Simulation summary

magnesium calcium zinc selenide MgCaZn3Se5 in #44 by r2SCAN meta-GGA => mass per unit volume 4.254 g/cm³, mean NN distance 2.525 angstrom, lattice parameter a 4.125 angstrom, b-axis length 4.131 angstrom, unit-cell edge length c 30.03 angstrom, average distance from the Se site to its 4 nearest neighbors 2.557 angstrom
lanthanum cobalt phosphide LaCoP in #109, -1.6% isotropic strain within the (001) plane by PBEsol+DMFT => max. long-lived d moment (PM state) 0.347 Bohr magnetons, instantaneous d-shell moment (maximum over sites) 1.452 Bohr magnetons, quasiparticle mass renormalization 1.462
Y2PBi in #129 by HSE06 hybrid DFT => DOS near E_F (about ±0.2 eV) 0.137 states/eV per atom
AgPS in #62 by r2SCAN meta-GGA => mass per unit volume 4.568 g/cm³, mean NN distance 2.178 angstrom, lattice parameter a 11.98 angstrom, b-axis length 3.535 angstrom, unit-cell edge length c 5.865 angstrom, average distance from the P site to its 4 nearest neighbors 2.269 angstrom
SrTe in P63/mmc by DFT-LDA (remark: without LO-TO splitting) => highest Γ-point phonon frequency 169 1/cm
Mg3PbSe4 in I-42m by HISS => theoretical lowest direct band-gap energy E_dir 3.078 eV
HfMoSn2S8 in C2/m, at 1 GPa by GGA-PBEsol => DOS near E_F (about ±0.4 eV) 0.445 states/eV per atom
intermetallic TaTiRu4Rh2 in #123 by r2SCAN meta-GGA => intrinsic resistivity at 300 K 17.2 μΩ·cm
lutetium iron antimonide Lu3FeSb in #221 by HSE06 hybrid DFT => theoretical energy gap 0.00 eV
cubic perovskite cesium tantalate by HSE06 hybrid DFT => mass per unit volume 8.732 g/cm³, mean NN distance 2.219 angstrom, lattice parameter a 4.098 angstrom, average distance from the Cs site to its 12 nearest neighbors 2.898 angstrom
Hg4S3Te in Pmn21 by r2SCAN meta-GGA => mass per unit volume 7.555 g/cm³, mean NN distance 2.600 angstrom, lattice parameter a 8.591 angstrom, b-axis length 7.449 angstrom, unit-cell edge length c 7.049 angstrom, average bond length from Te to its 4 closest atoms 2.817 angstrom
bismuth scandate in #148 by r²SCAN+D3(BJ) => lowest optical-branch frequency at the BZ center (negative for an imaginary mode) 103.7 1/cm